compound  space group  case  theory  formation energy (charge +4, Fermi level at VBM) [eV]  formation energy (charge +3, Fermi level at VBM) [eV]  formation energy (charge +2, Fermi level at VBM) [eV]  formation energy (charge +1, Fermi level at VBM) [eV]  formation energy (charge 0, Fermi level at VBM) [eV]  formation energy (charge -1, Fermi level at VBM) [eV]
HgCdS2  Pna21  interstitial S, in the growth that favours it most  r²SCAN+rVV10 with HSE06 band edges  0.41  0.45  0.27  0.69  1.26  3.57